Simulation summary

Within r²SCAN+rVV10 with HSE06 band edges, Sr3GaN3(0001) on a SnS2(0001) substrate is found to have a barrier height for holes going from the film to the substrate of 1.61 eV and a barrier height for electrons going from the substrate to the film of 0.745 eV.
In0.75Ga0.25As/In0.5Ga0.5As0.875P0.125 on In0.5Al0.5As(001) was studied in HSE06 + spin-orbit coupling, where its barrier height for electrons going from the first layer to the second layer equals 0.208 eV, its barrier height for holes going from the first layer to the second layer equals 0.104 eV, its computed E_g(first layer) equals 0.450 eV and its computed E_g(second layer) equals 0.762 eV.
Cr(110) on YOF(0001) (rhombohedral oxyfluoride structure) was studied in r²SCAN+rVV10 with HSE06 band edges, where its n-type Schottky barrier equals 2.25 eV.
a PdCoO2(0001) contact to LaRhO3(110) was studied in r²SCAN+rVV10 with HSE06 band edges (remark: this method failed a lab check: a barrier's change between two metals on one substrate), where its n-type Schottky barrier equals 0.792 eV and its p-type Schottky barrier equals 1.35 eV.
Within r2SCAN, the YSi/CdSe(10-10) metal-semiconductor junction is found to have an interfacial energy of -1.75 J m⁻².
Within r²SCAN+rVV10, a film of Zr(10-10) on HfO2(001) [Pbca] is found to have a minimum atom–atom distance between film and substrate of 2.08 Å and an interface dipole (ID) of -0.771 eV.
Within r²SCAN+rVV10, a film of Zn(0001) on KN3(100) (remark: this method failed a lab check: work of separation) is found to have a W_sep of 0.338 J m⁻².
a film of FeAl6(111) on OsSi(110) was studied in r²SCAN+rVV10 (remark: this method failed a lab check: work of separation), where its W_sep equals 3.28 J m⁻².
Within a dielectric-dependent hybrid + spin-orbit coupling, the NaNbO3/BaTi0.25Sn0.75O3 interface, strained to KNbO3 (001) (remark: this method failed a lab check: barrier for electrons) is found to have a barrier height for electrons going from the first layer to the second layer of 1.01 eV.
ZrO2 covered by CaIr was studied in r2SCAN (remark: a learned potential made the glass; this method failed a lab check: effective work function on HfO₂), where its effective metal work function equals 3.60 eV.
Within r²SCAN+rVV10, a vertical BN/PtSeS heterostructure of monolayers is found to have an interface binding energy of 15.9 meV/Å², an interlayer separation of 3.36 Å and an interfacial dipole shift of -0.219 eV.
a cubic TaN(100) contact to hexagonal BN(0001), coincidence cell 2 was studied in r²SCAN+rVV10 with HSE06 band edges (remark: this method failed a lab check: a barrier's change between two metals on one substrate), where its n-type Schottky barrier equals 1.46 eV and its p-type Schottky barrier equals 4.06 eV.
a film of ZnSiN2(100) on Ca2SiO4(110) was studied in r²SCAN+rVV10, where its W_sep equals 1.44 J m⁻², its minimum atom–atom distance between film and substrate equals 1.66 Å and its interface dipole (ID) equals 4.55 eV.
a film of TiC(100) on Ca3PN(110) was studied in r²SCAN+rVV10 (remark: this method failed a lab check: work of separation), where its W_sep equals 0.870 J m⁻².
Within r²SCAN+rVV10, a film of ZrB2(10-11) on Bi4Te3(10-11) (remark: this method failed a lab check: work of separation) is found to have a W_sep of 1.67 J m⁻².
HgCdO2(100) on a SrSiO3(10-1) substrate was studied in r²SCAN+rVV10 with HSE06 band edges, where its barrier height for holes going from the film to the substrate equals 1.74 eV and its barrier height for electrons going from the substrate to the film equals -2.87 eV.